Simulation summary

Crystal, Case, Functional, Remark, Result
thermal ALD of CoSi2 on its own Si-terminated (111) face with the Co(iPr2AMD)2 half-cycle followed by the SiH4 half-cycle, "doses: 10 Pa for 2 s then 100 Pa for 10 s, with 5 s purges, iPr-amd: N,N'-diisopropylacetamidinate", a mean-field microkinetic model on optB88-vdW//rev-vdW-DF2 (worse than guessing on published processes), "this model missed its lab check; growth from the precursor alone may be false; the precursor already loosens a ligand as it lands; the model has no sink for the precursor's carbon, so any that stays limits growth; saturation is unsure, as dense layers rebuild the surface; unlimited, CVD-like growth from an endless supply of gas, with solid C favoured", net Co atom uptake per ALD cycle at 300 °C 1.8 atoms/nm²; net Si atom uptake per ALD cycle at 300 °C 3.6 atoms/nm²
thermal atomic layer deposition of CoSi on Co/Si-terminated CoSi(100) using Co(Me-amd)2 followed by SiH3Cl, "doses: 10 Pa for 2 s then 100 Pa for 10 s, with 5 s purges, Me-amd: N,N'-dimethylacetamidinate", a mean-field microkinetic model on r²SCAN+rVV10//rev-vdW-DF2 (worse than guessing on published processes), "this model missed its lab check; growth from the precursor alone may be false; the precursor already loosens a ligand as it lands; the model has no sink for the precursor's carbon, so any that stays limits growth; the precursor may be bound too weakly, as this method favours another spin; the slab's lower magnetic state isn't used; no growth of CoSi, with solid C favoured; that may be false, as this functional puts deposition too far uphill", net Co atom uptake per ALD cycle at 100 °C 0.00 atoms/nm²; net Si atom uptake per ALD cycle at 100 °C 0.00 atoms/nm²